First-principles data

compound & space group & case & functional & remark & result \\
\hline
gas-phase protonolysis of MeCpPtMe3 by HBr, giving Pt(CH3)3Br and MeCpH & - & MeCpH: 1-methylcyclopentadiene & ωB97X-D3(BJ) & - & ΔrS(298 K, 1 bar) 50.5 J/(mol K); zero-point energy difference (products minus reactants) 8.8 kJ/mol \\
InGaZnO4 & P2/m & Co replacing Ga, Ga and Zn ordered in rows, charge -1, spin 3/2, about Cs symmetry, nucleus: In with 6 O at 2.15 to 2.22 Å, 3.6 Å from the atom with the most spin, mean of 2 alike & DD-PBE0 on HSE06 geometries & - & NQCC of ¹¹⁵In 159 MHz; N↑ − N↓ in the atom's Voronoi cell 0.001 electrons \\
AlN & P63mc & cleavage through a sheet of Mn on Al sites in the (10-10) plane, wurtzite structure, 1.62 Mn per nm² or 1 per 4 primitive cells of the plane, neutral cell, cut between atomic planes 1.79 Å apart, with Al and N outermost on both sides & r2SCAN meta-GGA & - & max. atomic magnetic moment (rigid opening displacement δ = 0.25 Å) 3.57 μ_B; max. atomic magnetic moment (rigid opening displacement δ = 0.45 Å) 3.61 μ_B; max. atomic magnetic moment (rigid opening displacement δ = 0.65 Å) 3.63 μ_B; max. atomic magnetic moment (rigid opening displacement δ = 0.9 Å) 3.65 μ_B; max. atomic magnetic moment (rigid opening displacement δ = 1.4 Å) 3.67 μ_B; max. atomic magnetic moment (rigid opening displacement δ = 2.2 Å) 3.68 μ_B \\
monoclinic HfO2 & P21/c & La on Hf's site next to interstitial H, charge 0, atom: Hf with 7 O at 2.05 to 2.18 Å, 2.7 Å from the defect & PBEsol ΔSCF on r2SCAN geometries & such values missed their lab check, which had only other elements; the frozen core may make Hf's shifts 10 to 20% too large & binding-energy shift of the Hf 4f photoemission peak from its position in the defect-free material 0.18 eV \\
Ge(100)-(2×1), with one Cl on each dimer atom & - & etch step (*Ge)GeCl3 + Br(g) → *Ge• + GeBrCl3(g) (Br• breaking the last Ge-Ge back bond; once the site has reacted with 2 Cl2), 1.28 nm² cell & r2SCAN+rVV10 & includes the strain of a crowded layer; without the halogen atom's spin-orbit coupling & ZPVE correction to the saddle-point energy relative to isolated reactants 0.00 eV; ZPVE correction to the adsorption energy before reaction 0.01 eV; ΔZPE of reaction (separated reactants → separated products) 0.00 eV \\
unterminated a-Al2O3 slab & - & etch step SF4(g) → F (on 1 Al) + SF3 (on 1 O) (SF4 breaking its S-F bond), simulation cell of 1.11 nm² & r2SCAN+rVV10 & one patch of a glass that a learned potential made & vacuum-aligned HOMO level of the starting slab -7.20 eV; lowest unoccupied level of the slab relative to the vacuum level before reaction -2.90 eV; change Δp in the outward component of the cell's electric dipole moment from the starting surface to the final state with products adsorbed -0.11 e Å \\
Si-I & - & complex of a substitutional Te dopant and a substitutional C dopant, charge +1, spin 1/2, about C3v symmetry, nucleus: Te with 3 Si at 2.58 Å, part of the defect, 2.97 Å from the atom with the most spin & HSE06 hybrid DFT & sensitive to the k-mesh & N↑ − N↓ in the atom's Voronoi cell 0.057 electrons; Ns↑ − Ns↓ in the atom's PAW sphere 0.020 electrons; net p-electron spin within the atom's projector augmented-wave sphere 0.028 electrons; integrated d spin density inside the atomic PAW sphere 0.003 electrons \\
gas-phase ligand exchange AlH(CH3)2 + Al(N(CH3)2)3 → Al(N(CH3)2)(CH3)2 + AlH(N(CH3)2)2 & - & - & collision theory for hard spheres 5 Å across & not checked against measurements; no saddle was found, and the real rate may be far lower; the pair may be trapped as a complex & common logarithm of an upper bound on the second-order rate coefficient in cm³ molecule⁻¹ s⁻¹ at 100 °C in the infinite-pressure limit -9.5; common logarithm of an upper bound on the second-order rate coefficient in cm³ molecule⁻¹ s⁻¹ at 200 °C in the infinite-pressure limit -9.4; common logarithm of an upper bound on the second-order rate coefficient in cm³ molecule⁻¹ s⁻¹ at 300 °C in the infinite-pressure limit -9.4; common logarithm of an upper bound on the second-order rate coefficient in cm³ molecule⁻¹ s⁻¹ at 400 °C in the infinite-pressure limit -9.3 \\
Ruddlesden-Popper-type Sr4Ti3O10 with 2 La and 2 Sc substituting for Sr and Ti, respectively, per 2 formula units & - & lowest-energy configuration found, zero stress, SG P1, ideal RP axes a ≤ b, single-domain, 0 K, strain held fixed & DFT-LDA & the same calculation in r2SCAN+rVV10 missed its lab check; the Ruddlesden-Popper cell can't hold tilts that may lower it & static relative permittivity εr (lowest principal value) 24.6; intermediate principal value of the static permittivity tensor 66.9; max. principal static k-value 84.9 \\
reaction IrCp(CO)2* → Ir(CO)2* + (Cp)* on Ir(111) precovered with 1.9 (Cp) per nm² & - & in-plane cell area 1.61 nm² & harmonic transition-state theory on r2SCAN+rVV10//rev-vdW-DF2 & the same calculation in rev-vdW-DF2 missed its lab check on clean surfaces' barriers; the layer has a lower arrangement that the search missed; may be too fast, as any rise to the separated fragments isn't counted & log₁₀ of the reaction probability per gas-surface collision at 300 °C, without blocking by the layer 0.0 \\
non-crystalline In–Ga–Zn oxide with [In]:[Ga]:[Zn] = 2:3:1 & - & O atom (bonded to 2 Ga and 1 Zn; 2.89 Å from the defect) at an O vacancy (charge 0; the missing O was bonded to 2 In and 2 Ga; nearest metals Ga at 1.7 Å, In at 1.9 Å, Ga at 2.6 Å, In at 2.7 Å and Ga at 3.6 Å) & r2SCAN meta-GGA & not checked against measurements; a learned potential made the glass; with the core hole its sign may differ & initial-state O 1s core-level binding energy shift relative to the O average in the defect-free film -0.47 eV; O 1s BE shift (initial state only, same atom, defective minus pristine) -0.08 eV \\
hexagonal GaN & - & Re replacing Ga, charge +2, spin 1, about C3v symmetry, nucleus: Ga with 4 N at 1.92 to 2.02 Å, 3.25 Å from the atom with the most spin, mean of 6 alike & HSE06 hybrid DFT & - & e²qQ/h for ⁶⁹Ga 28.5 MHz; quadrupole asymmetry parameter 0.21; N↑ − N↓ in the atom's Voronoi cell 0.014 electrons; Ns↑ − Ns↓ in the atom's PAW sphere 0.004 electrons; net p-electron spin within the atom's projector augmented-wave sphere 0.010 electrons; integrated d spin density inside the atomic PAW sphere 0.001 electrons \\
monoclinic ZrO2 & P21/c & Mg on Zr's site next to N on O's site, charge 0, spin 1/2, on the O site with 3 Zr at a mean 2.09 Å, about C1 symmetry, nucleus: Zr with 6 O at 2.11 to 2.22 Å and 1 N at 2.24 Å, 2.24 Å from the atom with the most spin & r2SCAN on HSE06 geometries & the isotropic part lacks core polarization; in a test radical the isotropic part was over 25% off the all-electron value & Zr-91 spin-dipolar hyperfine constant A_dip (A∥ = A_iso + 2A_dip) 0.69 MHz \\
gaseous WCl5(NMe3) & - & name: pentachloro(trimethylamine)tungsten & ωB97M-V without VV10//ωB97X-D3(BJ) & not checked against measurements & static isotropic electronic polarizability α_iso 24.7 Å^3 \\
HfSiO4 & I41/amd & Si on Hf's site next to a vacancy of Hf, charge -4, C2 symmetry, local vibrational mode: the highest of 3 found about its light atoms, in a phonon gap & PBEsol at r2SCAN's lattice & its lab check passed, but had no case like this & vibrational frequency in the harmonic approximation 768 1/cm \\
H2O* dissociation to OH* + H* on PF3/Mo(110) with 3.6 PF3 species/nm² & - & in-plane cell area 1.12 nm² & harmonic transition-state theory on optB88-vdW//rev-vdW-DF2 & the same calculation in rev-vdW-DF2 missed its lab check on clean surfaces' barriers; any barrier to entering the layer is left out & log₁₀ of the reaction probability per gas-surface collision at 300 °C, without blocking by the layer 0.0 \\
an O vacancy near the interface of Al2O3 on In0.5Ga0.5As(110) & - & 2.3 Å into the amorphous Al2O3 from interface 1, the upper (110) face of In0.5Ga0.5As against Al2O3, total charge +1, reaction: H in the O vacancy → the vacancy + H on a nearby anion & r2SCAN meta-GGA & one path at one site in one model; not checked against measurements & barrier for the forward reaction 2.20 eV; backward barrier 0.93 eV; ΔE = E_final − E_initial 1.27 eV \\
non-crystalline In–Ga–Zn oxide with [In]:[Ga]:[Zn] = 3:2:1 & - & Ga atom (bonded to 4 O; 3.90 Å from the defect) at an O vacancy holding two H (charge 0; as two H on metals; the missing O was bonded to 1 In, 1 Ga and 1 Zn; nearest metals Ga at 1.8 Å, Zn at 1.9 Å, In at 2.2 Å, Ga at 3.2 Å and Ga at 3.5 Å) & HSE06 on r2SCAN geometries & such values missed their lab check; a learned potential made the glass & ⁷¹Ga C_Q 22.6 MHz \\
amorphous In-Zn oxide (In:Zn = 5:1) & - & O atom (bonded to 3 In; 3.37 Å from the defect) at an O vacancy (charge 0; the missing O was bonded to 2 In and 2 Zn; nearest metals In at 1.6 Å, Zn at 1.9 Å, In at 2.2 Å, Zn at 2.7 Å and In at 3.8 Å) & HSE06 on r2SCAN geometries & such values missed their lab check; a learned potential made the glass; it may ionize in a larger cell & C_Q (e²qQ/h) of ¹⁷O 5.59 MHz \\
cleavage of CH3C(CH)CH* into CH3C(C)CH* and H* on the Al/Cu-terminated (101) surface of θ-phase CuAl2 & - & - & r2SCAN+rVV10//rev-vdW-DF2 & the same calculation in rev-vdW-DF2 missed its lab check; the surface itself rearranges & Ea from the adsorbed reactant 1.18 eV \\
WS2 & - & lattice W atom given an initial recoil energy, 2H form, one trajectory with 15.7 eV transferred to an atom bound to 6 sulfur atoms, supercell of 150 atoms at 0 K on the r2SCAN+rVV10 lattice, initial momentum approx. 3° off [0001] and 48° off the direction toward a bonded neighbour, its line passing 0.2 Å from the S site 4.7 Å further on & r2SCAN molecular dynamics & - & PKA kinetic energy at t = 93.67 fs 1.22 eV; PKA kinetic energy at t = 141.45 fs 0.43 eV; PKA kinetic energy at t = 209.66 fs 0.20 eV; PKA kinetic energy at t = 314.23 fs 0.11 eV; PKA kinetic energy at t = 473.35 fs 0.08 eV \\
amorphous In-Ga mixed oxide with a molar In-to-Ga ratio of 1:5 & - & Ga atom (bonded to 4 O; to 5 O without the defect; 3.88 Å from the defect) at an O vacancy (charge 0; the missing O was bonded to 1 In and 2 Ga; nearest metals Ga at 1.3 Å, Ga at 1.4 Å, In at 2.6 Å, Ga at 3.3 Å and In at 3.7 Å) & HSE06 on r2SCAN geometries & such values missed their lab check; a learned potential made the glass; the sign means little, as η is near 1 & ⁷¹Ga C_Q -15.2 MHz \\
Ti2AlN & P63/mmc & Be migration by the vacancy mechanism, on Al's site, paired with a vacancy of Al & RPBE on r2SCAN geometries & not checked against measurements & Eb(solute–vacancy), with Eb > 0 for attraction -0.04 eV \\
TiSi2O6 glass & - & one CH4 molecule & transition-state theory on rev-vdW-DF2 on r2SCAN+rVV10 geometries & not checked against measurements; a learned potential made the glass; uncertain by an order of magnitude or more; a real film may be far more permeable; in some cells a lower path may be missing & median log10 gas permeability over 5 cells (mol·m⁻¹·s⁻¹·Pa⁻¹, dilute limit, 25 °C) -49.7; median log10 gas permeability over 5 cells (mol·m⁻¹·s⁻¹·Pa⁻¹, dilute limit, 200 °C) -37.0; median log10 gas permeability over 5 cells (mol·m⁻¹·s⁻¹·Pa⁻¹, dilute limit, 400 °C) -30.5; median log10 gas permeability over 5 cells (mol·m⁻¹·s⁻¹·Pa⁻¹, dilute limit, 900 °C) -23.8 \\